Calculated properties

[r2SCAN+rVV10] NaAlTe2 (#33): average volume per atom = 31.5 A^3/atom